DFT results

PBEsol+SOC gives trigonal BiGa₂Al₃As₆ (space group P3m1) an enthalpy of formation of -0.22 eV per atom. r2SCAN+D3(BJ)-ATM gives tetragonal LaAuAgGe₂ (space group I4̄m2) a V/N of 20.6 Å3/atom. hybrid DFT (HSE06) gives rhombohedral vanadium aluminum carbide (space group R3̄m) (remark: without LO-TO splitting) a highest Γ-point phonon frequency of 732 cm-1. HSE06+D3(BJ) gives InSnO3 (space group P-31m) a me* of 0.25 m0. PET-OMAD-S+D3(BJ) (machine-learned potential) gives monoclinic Ga₃TeSe₂ (space group Cm) (ε_biax = -0.5% in the (001) plane) a strain energy Es of 0.300 meV atom⁻¹ and an average in-plane stress (σxx + σyy)/2 (tensile > 0) of -0.392 GPa. DFT-PBEsol predicts that cubic LuNi₄Sn (space group F4̄3m) has a DOS within ~0.2 eV of EF of 0.846 states/eV per atom, a polarization-averaged intraband plasma energy of 2.873 eV and a ρ0λ averaged over transport directions of 17.13 10⁻¹⁶ Ω m². r2SCAN+D3(BJ) gives RbNa2AgS2 (space group Pnnm) (remark: doubtful) a harmonic mean of the directional hole effective masses of 2.012 m0. HISS gives La2PdCuGe2 (space group P-6m2) a frequency of the lowest Γ-point optical mode (negative values denote imaginary frequencies) of 47.97 cm-1. rSCAN gives Ir3Ru (space group Pm-3m) a DOS within ~0.2 eV of EF of 0.904 states/eV per atom. DFT (r2SCAN) predicts that In2Ga2Al3Sb7 (space group R3m) has a frequency of the lowest Γ-point optical mode (negative values denote imaginary frequencies) of 25.40 cm-1, a direction-averaged lattice contribution to the thermal conductivity at 300 K of 14.80 W m⁻¹ K⁻¹, a κL perpendicular to c at 300 K of 17.85 W m⁻¹ K⁻¹, a c-axis lattice thermal conductivity at 300 K of 8.688 W m⁻¹ K⁻¹ and a direction-averaged lattice contribution to the thermal conductivity at 300 K with every element isotopically pure of 15.06 W m⁻¹ K⁻¹. MS-PBEl gives orthorhombic ordered MnFeIn₀.₅Ga₁.₅ (space group Fmmm) (remark: not the ground state; doubtful: it includes the strain energy of another functional's geometry) an alloy formation enthalpy from the P4/mmm parent compounds MnFeGa₂ and MnFeIn₂ of 59.02 meV atom⁻¹. DFT (r2SCAN) predicts that orthorhombic Al₃B₂As₅ (space group Imm2) (ε_biax = +1.5% in the (100) plane) has a strain energy Es of 5.956 meV atom⁻¹ and an average in-plane stress (σxx + σyy)/2 (tensile > 0) of 3.288 GPa. HSE03 predicts that monoclinic Ir₂Cu₂Rh (space group C2/m) has a DOS within ~0.2 eV of EF of 0.671 states/eV per atom. rVV10 gives trigonal Ti₃S₅Te (space group P31m) a bulk modulus K of 36 GPa. DFT-PBEsol gives tetragonal Cs₂RhF₅ (space group P4/mmm) (remark: doubtful: differences from other cells or methods may come from unequal k-meshes, smearings or other settings) an ω_max(Γ) of the simulation cell of 504.8 cm-1. hybrid DFT (HSE06) gives rhombohedral SrCuGe₂ (space group R3̄m) (remark: doubtful: it includes the strain energy of another functional's geometry) an enthalpy of formation of -0.32 eV per atom.